Computed values

| Formula | Space group | Case | Method | Remark | Result |
|---|---|---|---|---|---|
| otherwise H-covered Ge(001)-2×1 under +1.5% in-plane strain | - | reaction B2H6(g) → BH3* + BH3(g) (dissociative adsorption) at the two atoms of one dimer (bare Ge and bare Ge), 2.64 nm² surface cell | r2SCAN+rVV10 | - | zero-point correction to the adsorption energy before reaction 0.02 eV; zero-point correction to the reaction energy (from the separated reactants to the separated products) -0.19 eV |
| monoclinic hafnium oxide | No. 14 | F dopant on an O site paired with a Nb dopant on a Hf site, charge +1, spin 1/2, on the O site with 3 Hf at a mean 2.08 Å, about C1 symmetry, nucleus: Nb with 6 O at 1.99 to 2.21 Å and 1 F at 2.22 Å, part of the defect and with the most spin | PBEsol on HSE06 geometries | - | net spin on the atom (in its Voronoi cell) 0.722 electrons |
| hydroxylated (101) face of α-cristobalite SiO2 with 4.9 OH nm⁻² present as single silanols | - | band of the O-H stretch of OH bonded to In (2 modes per cell) at the reacting site before the step In-O-H* + HfCl4 → In-O-HfCl3* + HCl (earlier: InMe3 binds at O-H and loses Me as CH4, then H2O replaces the grafted group's Me with OH, releasing CH4 (twice)), cell area 1.6 nm² | r2SCAN+rVV10 | - | mean length of the stretching bonds 0.962 Å; Cartesian force constant between the bond's two atoms (along the bond) 50.2 eV/Å² |
| Ge vacancy near the GeO2/Ge(001) interface | - | site with 4 bonded Ge neighbours, 2.1 Å into Ge from interface 1 | TASK | one site in one model; the defect moves or rebonds away from this site; includes a wider rearrangement of the stack; not converged with the cell's size; the same calculation in HSE06 missed its lab check | transition level above valence band of Ge (0/-1) 0.12 eV; transition level above valence band of Ge (-1/-2) 0.33 eV |
| hydroxylated monoclinic-phase ZrO2(001) at 7.5 bridging OH per nm² | - | reaction O-H* + Ti(NMe2)4 → O-Ti(NMe2)3* + HNMe2 (first ligand exchange), 1.07 nm² supercell | r2SCAN+rVV10 | - | length of the new Ti-O bond in the product 1.80 Å |
| unmodified NiAl (110) surface | - | ordered monolayer of the phosphonic acid C6H2F5O3P (R-PO(OH)2 → RPO3H* + ½ H2, R = pentafluorophenyl), molecules packed at 4.33 per nm², 2 to a cell | optB88-vdW on rev-vdW-DF2 geometries | not checked against measurements | reaction energy per molecule (from the uncoated surface and the gas, negative if favourable) -2.83 eV |
| one additional N atom incorporated in an amorphous Ru72B28 matrix | - | one model cell, minimum-energy site, neighbouring Ru atoms at 1.95, 1.99, 1.99, 2.02 and 2.15 Å, no ZPE | DFT (r2SCAN) | not checked against measurements; a most stable site has a host atom moved to another place, and a lower one may have been missed; a learned potential made the glass | solution energy at the most stable site (per atom, from N2 gas) 0.18 eV |
| Sn(NMe2)4 adsorbed on bare TiN(111), ending in Ti | - | coverage 1.08 per nm², reacted: split into SnC6H16N3 (on Ti), C2H6N (on Ti) and 2 × H (on Ti), 1 Sn-N and 2 C-H bonds opened | rev-vdW-DF2 | the same calculation in r2SCAN+rVV10 missed its lab check | reactive adsorption energy from the gas (negative if exothermic) -10.60 eV |
| glassy Ga2O3 | - | Ga atom (neighbours O at 1.89, 1.91, 1.91, 1.96 and 2.05 Å; nearest metal Ga at 2.86 Å; 2.16 Å from the defect) at an O vacancy (charge +2; the missing O was bonded to 4 Ga; nearest metals Ga at 2.1 Å, Ga at 2.2 Å, Ga at 2.3 Å, Ga at 2.5 Å and Ga at 3.4 Å) | r2SCAN ΔSCF | not checked against measurements; a learned potential made the glass; without the cell's charged background, about 0.2 eV higher per unit of positive charge | core-level Ga 2p binding-energy shift (relative to its element's mean in the defect-free film) 0.56 eV |
| the aqueous cleavage of the Sn-O bond of Sn(OH)3-OIn(OH)2(H2O) (a cluster model of an oxide of In, Ga, Zn or Sn, such as IGZO or ITO) by OH⁻ | - | 3 further explicit waters, etchant at 1 mol/L, hydrolysis | LC-ωPBE-D3(BJ)/SMD//B3LYP-D4 | this method missed its lab check; the change with temperature is unreliable; the metal has fewer neighbors than in many solids, so may react far more easily than its film; the metal may hold too few waters; ωB97M-V's barriers on metals are below measured ones; forms with a further bridge, which can be much lower, were left out | log10 of the Eyring rate per bond in s⁻¹ (80 °C, 1 mol/L of etchant) 5.4 |
| grain-boundary diffusion of Zn along the Σ11 (113)[1-10] symmetric tilt boundary of fcc Rh | - | - | DFT (r2SCAN) | this method missed its lab check | energy of the substitutional Zn above the most stable state of Zn there 0.00 eV; energy of the pair of substitutional Zn and a vacancy on Rh sites above the most stable state of Zn there 1.41 eV |
| amorphous multicomponent oxide with In, Ga and Zn cations in a mole ratio of 1:4:1 | - | O atom (bonded to 1 In, 1 Ga and 1 Zn; 3.44 Å from the defect) at an O vacancy holding one H (charge +1; as H on metal; the missing O was bonded to 2 Ga; nearest metals Ga at 1.8 Å, Ga at 2.4 Å, Zn at 2.7 Å, Ga at 2.9 Å and Zn at 3.0 Å) | DFT (r2SCAN) | such values missed their lab check; a learned potential made the glass | quadrupole coupling C_Q of ¹⁷O 5.90 MHz; field-gradient asymmetry η 0.49 |
| amorphous multicomponent oxide with In, Ga and Zn cations in a mole ratio of 1:3:6 | - | Zn atom (bonded to 4 O and 1 H; to 4 O without the defect; 1.76 Å from the defect) at interstitial H (charge -1; as H on metal; nearest metals Zn at 1.7 Å, Zn at 1.8 Å, Zn at 1.9 Å, Zn at 2.4 Å and Ga at 3.1 Å) | DFT (r2SCAN) | such values missed their lab check; a learned potential made the glass; usually not the lowest form at this charge; includes a lasting rearrangement of the glass | quadrupole coupling C_Q of ⁶⁷Zn -9.5 MHz; field-gradient asymmetry η 0.86 |
| V_O defect in the interface region of Al2O3 on Al0.25Ga0.75N(0001) | - | 2.7 Å into the amorphous Al2O3 from interface 1, the Ga face, (0001), of Al0.25Ga0.75N against Al2O3, total charge +2, reaction: H in the O vacancy + H on a nearby anion → the vacancy + H2 | hybrid DFT (HSE06) | one path at one site in one model; not checked against measurements | forward barrier 1.17 eV |
| boron nitride | No. 216 | K dopant on a B site | DFT (r2SCAN) | - | distance from the K atom to its nearest neighbour, N (charge -2) 2.00 Å; displacement of the K atom from the lattice site (charge -2) 0.03 Å |
| amorphous Ga-Zn-O with Ga:Zn = 1:1 | - | O atom (bonded to 3 Ga at 1.86 to 1.90 Å), pristine, quenched model 6 | DFT (r2SCAN) | such values missed their lab check; a learned potential made the glass | quadrupole coupling C_Q of ¹⁷O 5.74 MHz; field-gradient asymmetry η 0.53 |
| a CuInP2S6-type monolayer of CuBiP2S6 | - | relaxed from a polar start, dipole pointing up | HSE06 on r2SCAN+rVV10 geometries | not checked against measurements | calculated band gap 2.93 eV |
| silicon carbide | No. 186 | Cu occupying an interstitial site at a (3,1)-type single Shockley fault lying in the (0001) plane, 4H polytype, Zhdanov stacking sequence running towards the silicon face, in the +1 charge state | PBEsol on rescaled r2SCAN geometries (VASP) | not checked against measurements; uncertain by about 0.005 eV from the potential step across the fault | segregation energy (on the lowest site near the fault's middle, negative if bound, from the side of the polar fault on which the guest's energy is lower) 0.010 eV |
| B2H6 on freestanding 1L-WS2 | - | molecularly adsorbed at 0.72 per nm² | RPBE-D3//r2SCAN+rVV10 | not checked against measurements | adsorption energy (negative if bound) -0.27 eV |
| MgZn3Se4 | P-43m | interstitial Au, an ordered alloy, in the growth that favours it most, with chemical potentials relative to the elements of 0 eV for Au | r2SCAN with HSE06 band edges | a lower state may be missing; not checked against measurements | formation energy with Fermi level at valence band top (charge +2) 1.03 eV; formation energy with Fermi level at valence band top (charge +1) 0.46 eV; formation energy with Fermi level at valence band top (charge 0) 2.98 eV; formation energy with Fermi level at valence band top (charge -1) 5.30 eV; formation energy with Fermi level in mid gap 1.78 eV |
| cubic zinc-blende GaN with 4.17% of the cations substituted by Li and 8.33% by Hf | - | cell and ions relaxed to zero stress, single Ga42Hf4Li2N48 SQS cell | HSE06 on r2SCAN+rVV10 geometries | not checked against measurements | energy relative to the wurtzite phase 55.7 meV per formula unit |
| additional zirconium atom in the amorphous Ru80P20 matrix | - | initially placed in the largest voids and relaxed, averaged over sites | DFT (r2SCAN) | a learned potential made the glass | Bader charge of Zr (at rest) 1.68 e; Bader volume of Zr (at rest) 12.1 Å³; magnetic moment of Zr (at rest) 0 μB; distance from Zr to its nearest atom (at rest) 2.63 Å |
| vacant O site in amorphous In–Zn oxide (In:Zn = 1:2) | - | 156-atom supercell, sample 5 | HISS + transition-state theory with r2SCAN prefactors | a learned potential made the glass; not checked against measurements; corrected for the glass's own relaxation | activation energy of the defect's diffusivity (charge +2, 100 to 400 °C) 1.79 eV; log10 of the diffusivity's Arrhenius prefactor in cm²/s (charge +2, 100 to 400 °C) 0.6 |
| gaseous SbCl2(NEtMe) | - | name: dichloro(ethylmethylamido)antimony | ωB97M-V without VV10//ωB97X-D3(BJ) | not checked against measurements | mean static electronic polarizability 17.1 Å³ |
| wurtzite gallium nitride | - | Al dopant on a Ga site paired with a Li dopant on a Ga site, overall spin moment 1 μB when the defect charge is -1, 0 μB when it is -2 | DD-r2SCAN | such values missed their lab check | vertical emission energy if radiative (electron capture at charge -1) 1.41 eV; vertical photoionization energy (electron release from charge -2) 2.91 eV; vertical emission energy if radiative (hole capture at charge -2) 0.78 eV; vertical photoionization energy (hole release from charge -1) 2.29 eV |
| polar orthorhombic (Pca21) ZrO2 with C on 1.56% of the anion sites and compensating vacancies on 1.56% of the O sites | - | stress-free, Zr32CO62 cell, lowest unconstrained path found for polarization reversal in 32 formula units | r2SCAN+rVV10 | - | volume per cation site (at the transition state) 33.96 Å³; calculated band gap (at the transition state) 3.14 eV |
| the reaction CH3C(CH)CH2* → CH3CCH2* + CH* on Al/Cu-terminated η2-CuAl(001) (axes b < c < a) | - | - | harmonic transition-state theory on rev-vdW-DF2 | this method missed its lab check on barriers | log10 of the forward rate constant in s⁻¹ (200 °C) -11.3; log10 of the forward rate constant in s⁻¹ (300 °C) -7.1; log10 of the forward rate constant in s⁻¹ (400 °C) -4.2; log10 of the backward rate constant in s⁻¹ (300 °C, per site at unit coverages) -0.4 |
| face-centered cubic cobalt | - | substitutional Ga atom | DFT (PBEsol) | - | local moment on the solute -0.1 μB; change in the total moment from the defect -3.1 μB |
| Cu on Ga's site with added H near the interface of amorphous SiO2 on amorphous InGaZnO4 | - | 2.8 Å into the amorphous InGaZnO4 from interface 1 | DFT (r2SCAN) | one site in one model; one charge is only metastable; the glass itself may hold the carrier; involves a charge at which the stack's own anions bond to each other; a broken-symmetry spin state; not checked against measurements | transition level above valence band of amorphous InGaZnO4 (+3/+2) -0.30 eV |
| amorphous multicomponent oxide with In, Ga and Zn cations in a mole ratio of 4:1:1 | - | metal with a share of the trapped electrons at an O vacancy holding one H (charge -1; with two electrons trapped on metals) | LAK ΔSCF on r2SCAN geometries | not checked against measurements; a learned potential made the glass; without the cell's charged background, about 0.2 eV higher per unit of positive charge; most sites may ionize in a larger cell; some sites aren't minima in HSE06; some sites include a lasting rearrangement of the glass; most sites are probably less stable than at charge +1 | core-level In 3d binding-energy shift (relative to its element's mean in the defect-free film, mean over the 5 sites where it's bonded to 3 O) -0.22 eV; core-level In 3d binding-energy shift (relative to its element's mean in the defect-free film, mean over the 18 sites where it's bonded to 4 O) -0.35 eV; core-level In 3d binding-energy shift (relative to its element's mean in the defect-free film, mean over the 4 sites where it's bonded to 4 O and 1 H) -0.21 eV; core-level In 3d binding-energy shift (relative to its element's mean in the defect-free film, mean over the 4 sites where it's bonded to 5 O) -0.22 eV |
| ZrSiO4 | I41/amd | Y on Zr's site next to Y on Zr's site, in its lowest form at each charge | hybrid DFT (HSE06) | not checked against measurements | relaxation volume (charge -1, Fermi level at the valence band top) 17.7 Å³; relaxation volume (charge -1, Fermi level at the conduction band bottom) 13.3 Å³ |
| sphalerite (zinc sulfide) | - | Ag dopant on a Zn site paired with a vacancy on the S sublattice, charge -1, atom: Zn with 3 S at 2.40 Å and 1 Ag at 2.66 Å, 2.0 Å from the defect | r2SCAN ΔSCF | such values missed their lab check, which had only other elements | core-level Zn 2p binding-energy shift (relative to the perfect crystal) -0.34 eV; initial-state part of the Zn 2p shift (relative to the perfect crystal) -0.22 eV; final-state (screening) part of the Zn 2p shift (relative to the perfect crystal) -0.12 eV |